DFT results

We ran HSE06 on r2SCAN geometries on an O atom (bonded to 1 In, 1 Ga and 1 Zn at 1.85 to 2.13 Å) in amorphous In-Ga-Zn oxide (In:Ga:Zn = 1:3:6) (defect-free, quenched sample 7) (remark: such values missed their lab check; a learned potential made the glass) and found that its nuclear quadrupole coupling constant C_Q of ¹⁷O is 3.53 MHz.
We ran LAK on r2SCAN geometries on an O atom (bonded to 1 In, 1 Ga and 1 Zn; 2.80 Å from the defect) at an O vacancy with one H 3.5 Å away (charge -1; as H on metal; the missing O was bonded to 3 In and 1 Zn; the metals nearest to the vacant site are Zn at 1.5 Å, Zn at 1.7 Å, Zn at 1.8 Å, Zn at 2.4 Å and Zn at 3.2 Å) in amorphous InGaZnO4 (remark: such values missed their lab check; a learned potential made the glass; metals trap two of the electrons, and in HSE06 such forms are almost never as stable as charge +1; includes a lasting rearrangement of the glass) and found that its nuclear quadrupole coupling constant C_Q of ¹⁷O is 4.02 MHz.
When an O atom (bonded to 2 Ga and 1 Zn; 2.85 Å from the defect) at an O vacancy holding one H (charge +1; as H on metal; the missing O was bonded to 3 Ga; nearest metals Ga at 1.9 Å, Ga at 2.0 Å, Ga at 2.1 Å, Ga at 3.0 Å and Ga at 3.5 Å) in amorphous Ga-Zn-O with Ga:Zn = 5:1 is calculated with HSE06 on r2SCAN geometries (remark: such values missed their lab check; a learned potential made the glass), the nuclear quadrupole coupling constant C_Q of ¹⁷O is 5.60 MHz.
We ran HSE06 on r2SCAN geometries on an O atom (bonded to 4 In; 2.69 Å from the defect) at an O vacancy holding one H (charge +1; as H on metal; the missing O was bonded to 4 In; nearest metals In at 2.0 Å, In at 2.0 Å, In at 2.3 Å, In at 3.6 Å and In at 3.6 Å) in amorphous indium gallium zinc oxide with an atomic ratio of In:Ga:Zn = 5:1:3 (remark: such values missed their lab check; a learned potential made the glass) and found that its nuclear quadrupole coupling constant C_Q of ¹⁷O is -2.74 MHz.
When an O atom (bonded to 2 Ga and 1 Zn; 2.80 Å from the defect) at an O vacancy (charge +2; the missing O was bonded to 3 Ga and 1 Zn; nearest metals Ga at 2.4 Å, Ga at 2.4 Å, Ga at 2.5 Å, Zn at 2.7 Å and Zn at 3.0 Å) in amorphous Ga-Zn-O with Ga:Zn = 2:1 is calculated with LAK on r2SCAN geometries (remark: such values missed their lab check; a learned potential made the glass; includes a lasting rearrangement of the glass), the nuclear quadrupole coupling constant C_Q of ¹⁷O is 6.61 MHz.
We ran LAK on r2SCAN geometries on an O atom (bonded to 2 In and 2 Ga; 2.73 Å from the defect) at an O vacancy holding one H (charge +1; as H on metal; the missing O was bonded to 1 In and 2 Ga; nearest metals Ga at 1.6 Å, Ga at 2.8 Å, In at 2.8 Å, In at 2.9 Å and Zn at 3.2 Å) in amorphous In-Ga-Zn oxide (In:Ga:Zn = 1:2:1) (remark: such values missed their lab check; a learned potential made the glass) and found that its nuclear quadrupole coupling constant C_Q of ¹⁷O is 3.28 MHz.
When an O atom (bonded to 1 Ga and 2 Zn; 3.99 Å from the defect) at an O vacancy holding one H (charge +1; as H on metal; the missing O was bonded to 2 Ga and 1 Zn; nearest metals Ga at 1.8 Å, Ga at 1.9 Å, Zn at 2.6 Å, Zn at 2.9 Å and Ga at 3.3 Å) in amorphous Ga-Zn-O with Ga:Zn = 1:1 is calculated with HSE06 on r2SCAN geometries (remark: such values missed their lab check; a learned potential made the glass), the nuclear quadrupole coupling constant C_Q of ¹⁷O is 5.29 MHz.
We ran LAK on r2SCAN geometries on an O atom (bonded to 4 In; 2.10 Å from the defect) at an O vacancy (charge +2; the missing O was bonded to 4 In; nearest metals In at 2.2 Å, In at 2.3 Å, In at 2.3 Å, In at 2.5 Å and In at 3.6 Å) in amorphous In-Ga-O with In:Ga = 2:1 (remark: such values missed their lab check; a learned potential made the glass) and found that its nuclear quadrupole coupling constant C_Q of ¹⁷O is -1.65 MHz.
When an O atom (bonded to 1 In and 2 Zn; 2.86 Å from the defect) at interstitial H (charge -1; as H on metal; nearest metals Zn at 1.7 Å, In at 1.8 Å, Zn at 2.7 Å, Zn at 2.8 Å and Zn at 3.0 Å) in amorphous indium gallium zinc oxide with an atomic ratio of In:Ga:Zn = 2:1:3 is calculated with r2SCAN (remark: such values missed their lab check; a learned potential made the glass; usually not the lowest form at this charge; includes a lasting rearrangement of the glass), the nuclear quadrupole coupling constant C_Q of ¹⁷O is 3.69 MHz and the quadrupolar asymmetry is 0.60.
When an O atom (bonded to 1 Ga and 2 Zn; 3.74 Å from the defect) at an O vacancy holding one H (charge +1; as H on metal; the missing O was bonded to 2 In and 1 Ga; nearest metals In at 1.9 Å, In at 2.1 Å, Ga at 2.7 Å, Ga at 3.1 Å and Ga at 3.4 Å) in amorphous indium gallium zinc oxide with an atomic ratio of In:Ga:Zn = 3:2:1 is calculated with LAK on r2SCAN geometries (remark: such values missed their lab check; a learned potential made the glass), the nuclear quadrupole coupling constant C_Q of ¹⁷O is 5.06 MHz.
When an O atom (bonded to 2 In and 1 Ga; 2.72 Å from the defect) at an O vacancy (charge 0; the missing O was bonded to 3 Ga; nearest metals Ga at 1.5 Å, Ga at 1.6 Å, Ga at 2.4 Å, In at 3.4 Å and Ga at 3.4 Å) in amorphous In-Ga oxide (In:Ga = 1:1) is calculated with r2SCAN (remark: such values missed their lab check; a learned potential made the glass), the nuclear quadrupole coupling constant C_Q of ¹⁷O is 5.99 MHz and the quadrupolar asymmetry is 0.07.
When an O atom (bonded to 4 In; 3.70 Å from the defect) at an O vacancy holding one H (charge +1; as H on metal; the missing O was bonded to 3 In and 1 Ga; nearest metals In at 2.1 Å, Ga at 2.2 Å, In at 2.2 Å, In at 2.5 Å and In at 3.4 Å) in amorphous In-Ga-O with In:Ga = 3:1 is calculated with LAK on r2SCAN geometries (remark: such values missed their lab check; a learned potential made the glass), the nuclear quadrupole coupling constant C_Q of ¹⁷O is -1.86 MHz.
When an O atom (bonded to 4 In; 3.55 Å from the defect) at two interstitial H from a split H2 (charge 0; as one H on metal and a hydroxyl; the metals nearest to either H are In at 1.9 Å, In at 2.0 Å, In at 2.5 Å, In at 2.6 Å and In at 2.7 Å) in amorphous indium gallium zinc oxide with an atomic ratio of In:Ga:Zn = 10:1:1 is calculated with HSE06 on r2SCAN geometries (remark: such values missed their lab check; a learned potential made the glass), the nuclear quadrupole coupling constant C_Q of ¹⁷O is 1.84 MHz.
We ran r2SCAN on an O atom (bonded to 1 In and 2 Ga; 3.94 Å from the defect) at an O vacancy holding one H (charge +1; as H on metal; the missing O was bonded to 3 Ga; nearest metals Ga at 1.9 Å, Ga at 1.9 Å, Ga at 2.6 Å, In at 3.2 Å and Ga at 3.3 Å) in amorphous In-Ga-O with In:Ga = 1:2 (remark: such values missed their lab check; a learned potential made the glass) and found that its nuclear quadrupole coupling constant C_Q of ¹⁷O is 5.61 MHz and its quadrupolar asymmetry is 0.43.
We ran HSE06 on r2SCAN geometries on an O atom (bonded to 1 In and 3 Zn; 3.99 Å from the defect) at an O vacancy holding two H (charge +2; as one H on metal and a hydroxyl; the missing O was bonded to 2 In and 2 Zn; nearest metals In at 2.1 Å, Zn at 2.1 Å, Zn at 2.4 Å, In at 2.8 Å and Zn at 3.0 Å) in amorphous In-Zn-O with In:Zn = 1:2 (remark: such values missed their lab check; a learned potential made the glass) and found that its nuclear quadrupole coupling constant C_Q of ¹⁷O is -2.17 MHz.
When an O atom (bonded to 2 In, 1 Ga and 1 Zn at 1.93 to 2.40 Å) in amorphous In-Ga-Zn oxide (In:Ga:Zn = 2:3:1) (defect-free, quenched sample 7) is calculated with HSE06 on r2SCAN geometries (remark: such values missed their lab check; a learned potential made the glass), the nuclear quadrupole coupling constant C_Q of ¹⁷O is -2.30 MHz.
When an O atom (bonded to 3 Ga; 2.90 Å from the defect) at interstitial H (charge -1; as a hydroxyl; nearest metals Ga at 2.5 Å, Ga at 2.6 Å, Ga at 3.1 Å, Ga at 3.1 Å and Ga at 3.2 Å) in amorphous-phase Ga2O3 is calculated with HSE06 on r2SCAN geometries (remark: such values missed their lab check; a learned potential made the glass; metals trap two of the electrons; includes a lasting rearrangement of the glass), the nuclear quadrupole coupling constant C_Q of ¹⁷O is 3.96 MHz.
We ran LAK on r2SCAN geometries on an O atom (bonded to 3 Ga; 2.56 Å from the defect) at an O vacancy holding one H (charge -1; as H on metal; the missing O was bonded to 1 In and 2 Ga; nearest metals Ga at 1.6 Å, Ga at 2.0 Å, In at 2.2 Å, Ga at 3.3 Å and Ga at 3.3 Å) in amorphous In-Ga-O with In:Ga = 1:5 (remark: such values missed their lab check; a learned potential made the glass; metals trap two of the electrons, and in HSE06 such forms are almost never as stable as charge +1) and found that its nuclear quadrupole coupling constant C_Q of ¹⁷O is 4.70 MHz.
When an O atom (of a hydroxyl; neighbours In at 2.13 Å (which has 6 O), In at 2.16 Å (6 O); H at 0.992 Å; 0.99 Å from the defect) at interstitial H (charge +1; as a hydroxyl; nearest metals In at 2.6 Å, In at 2.7 Å, In at 3.0 Å, In at 3.1 Å and In at 3.1 Å) in amorphous In-Zn-O with In:Zn = 2:1 is calculated with r2SCAN (remark: such values missed their lab check; a learned potential made the glass; includes a lasting rearrangement of the glass; the sign means little, as η is near 1), the nuclear quadrupole coupling constant C_Q of ¹⁷O is -4.83 MHz and the quadrupolar asymmetry is 0.96.
We ran HSE06 on r2SCAN geometries on an O atom (bonded to 1 In and 3 Zn at 1.94 to 2.16 Å) in amorphous In-Ga-Zn oxide (In:Ga:Zn = 1:1:4) (defect-free, quenched sample 5) (remark: such values missed their lab check; a learned potential made the glass) and found that its nuclear quadrupole coupling constant C_Q of ¹⁷O is 1.54 MHz.
We ran LAK on r2SCAN geometries on an O atom (bonded to 1 Ga and 2 Zn; 3.48 Å from the defect) at an O vacancy with one H 3.5 Å away (charge -1; as H on metal; the missing O was bonded to 1 In, 1 Ga and 1 Zn; the metals nearest to the vacant site are Zn at 1.7 Å, In at 1.9 Å, In at 2.4 Å, Zn at 3.3 Å and In at 3.4 Å) in amorphous indium gallium zinc oxide with an atomic ratio of In:Ga:Zn = 2:1:2 (remark: such values missed their lab check; a learned potential made the glass; it may ionize in a larger cell; metals trap two of the electrons, and in HSE06 such forms are almost never as stable as charge +1) and found that its nuclear quadrupole coupling constant C_Q of ¹⁷O is 4.20 MHz.
We ran r2SCAN on an O atom (bonded to 3 Ga; 3.63 Å from the defect) at an O vacancy holding one H (charge +1; as H on metal; the missing O was bonded to 2 Ga; nearest metals Ga at 1.8 Å, Ga at 2.4 Å, Zn at 2.7 Å, Ga at 2.9 Å and Zn at 3.0 Å) in amorphous indium gallium zinc oxide with an atomic ratio of In:Ga:Zn = 1:4:1 (remark: such values missed their lab check; a learned potential made the glass) and found that its nuclear quadrupole coupling constant C_Q of ¹⁷O is 3.54 MHz and its quadrupolar asymmetry is 0.55.
We ran r2SCAN on an O atom (bonded to 2 In and 1 Zn at 1.93 to 2.10 Å) in amorphous indium gallium zinc oxide with an atomic ratio of In:Ga:Zn = 4:1:1 (quenched sample no. 7, free of defects) (remark: such values missed their lab check; a learned potential made the glass) and found that its nuclear quadrupole coupling constant C_Q of ¹⁷O is 4.71 MHz and its quadrupolar asymmetry is 0.69.
When an O atom (bonded to 3 In; 2.79 Å from the defect) at interstitial H (charge +1; as a hydroxyl; nearest metals In at 2.5 Å, In at 2.6 Å, In at 2.7 Å, In at 2.8 Å and In at 3.0 Å) in amorphous-phase In2O3 is calculated with r2SCAN (remark: such values missed their lab check; a learned potential made the glass), the nuclear quadrupole coupling constant C_Q of ¹⁷O is 4.64 MHz and the quadrupolar asymmetry is 0.17.
We ran HSE06 on r2SCAN geometries on an O atom (bonded to 1 Ga and 3 Zn; 3.78 Å from the defect) at an O vacancy holding two H (charge +2; as one H on metal and a hydroxyl; the missing O was bonded to 2 Ga and 1 Zn; nearest metals Ga at 1.9 Å, Ga at 1.9 Å, Ga at 2.9 Å, Zn at 3.0 Å and Zn at 3.3 Å) in amorphous Ga-Zn-O with Ga:Zn = 1:2 (remark: such values missed their lab check; a learned potential made the glass) and found that its nuclear quadrupole coupling constant C_Q of ¹⁷O is 2.89 MHz.